Calculated properties

[r2SCAN meta-GGA] γ2-Mn₅Al₈ (10-11) (R3m): surface energy γ = 1.35 J/m²
[r2SCAN meta-GGA] Fe2CoAl2B2 (Cmmm), (101) surface: surface energy γ = 2.11 J/m²
[r2SCAN meta-GGA] orthorhombic Zr₄Zn₂O (041) (Pbam): surface energy γ = 1.13 J/m²
[r2SCAN meta-GGA] ScCrTeO6 (P-31c), (10-12) surface: surface energy γ = 1.29 J/m²
[r2SCAN meta-GGA] orthorhombic MnGaAl (100) (Amm2): surface energy γ = 1.40 J/m²
[r2SCAN meta-GGA] orthorhombic TiTaSi (011) (Fmmm): surface energy γ = 2.60 J/m²
[r2SCAN+rVV10] rhombohedral KLi₂YI₆ (10-14) (R3): surface energy γ = 0.21 J/m²
[r2SCAN meta-GGA] Mn5Ge3 (P63/mcm), (10-12) surface: surface energy γ = 1.15 J/m²
[r2SCAN meta-GGA] A15 V3Si (Pm-3n), (310) surface: surface energy γ = 2.60 J/m²
[r2SCAN meta-GGA] YNi3ZnB (P6/mmm), (11-22) surface, no spin: surface energy γ = 1.87 J/m²
[r2SCAN meta-GGA] rhombohedral cadmium titanium oxide (0001): surface energy γ = 0.85 J/m²
[r2SCAN meta-GGA] cubic DyMg (100) (Pm-3m): surface energy γ = 1.03 J/m²
[r2SCAN meta-GGA] rhombohedral ScAl₂CON (10-11) (R-3m): surface energy γ = 1.98 J/m²
[r2SCAN meta-GGA] orthorhombic Mn₉Fe₄Ga₁₁ (100) (Cmmm) (remark: perhaps lowered by a distortion): surface energy γ = 1.35 J/m²
[r2SCAN meta-GGA] tetragonal CeNiGa₆ (102) (P4/mmm): surface energy γ = 0.98 J/m²
[r2SCAN meta-GGA] monoclinic Ca₂CoIrO₆ (10-2) (P2₁/c): surface energy γ = 1.22 J/m²
[r2SCAN+D4] monoclinic C₁₄S₄F₈ (10-2) (P2₁/c): surface energy γ = 0.07 J/m²
[r2SCAN meta-GGA] Rh2MnPb (Fm-3m), (111) surface: surface energy γ = 1.51 J/m²
[r2SCAN meta-GGA] rhombohedral La₆TaO₁₂ (0001) (R-3): surface energy γ = 0.70 J/m²
[r2SCAN meta-GGA] orthorhombic CsCoAlF₆ (011) (Imma): surface energy γ = 0.56 J/m²
[r2SCAN meta-GGA] monoclinic Mn₂Pd₃Sn (102) (C2/m): surface energy γ = 1.29 J/m²
[r2SCAN meta-GGA] monoclinic Bi₂CoFeO₆ (111) (Cm) (remark: may be polar): surface energy γ = 0.85 J/m²
[r2SCAN meta-GGA] orthorhombic Sc₃Ni₃Ga (021) (Cmcm), without spin polarization: surface energy γ = 1.54 J/m²
[r2SCAN meta-GGA] CdIn4Sb4S (Imm2), (100) surface: surface energy γ = 0.44 J/m²
[r2SCAN meta-GGA] hexagonal Nb₂Co₃Ga (11-23) (P6₃/mmc): surface energy γ = 2.58 J/m²
[r2SCAN meta-GGA] cubic Sc₃Al₅O₁₂ (100) (Ia-3d) (remark: may be polar): surface energy γ = 2.57 J/m²
[r2SCAN meta-GGA] monoclinic Ag₂CdSiTeS₃ (001) (Cm) (remark: may be polar): surface energy γ = 0.83 J/m²
[r2SCAN meta-GGA] AcPt4Hg (F-43m), (100) surface: surface energy γ = 1.35 J/m²
[r2SCAN meta-GGA] D019 WCo3 (P63/mmc), (10-10) surface: surface energy γ = 2.71 J/m²
[r2SCAN meta-GGA] Cs2Ba2O3 (P21/c), (010) surface: surface energy γ = 0.33 J/m²
[r2SCAN meta-GGA] Co2CuGe2 (Pmma), (010) surface: surface energy γ = 1.52 J/m²
[r2SCAN meta-GGA] α′-gallium sesquisulfide (201) (Cc): surface energy γ = 0.43 J/m²